Simulation summary

Within PBEsol, a neutral native S interstitial (S_i) in monoclinic WVS2Se2 [Pm, monoclinic] (24-atom simulation cell, with respect to the elemental phases) (remark: doubtful: it includes the strain energy of another functional's geometry) is found to have a formation energy of 1.25 eV.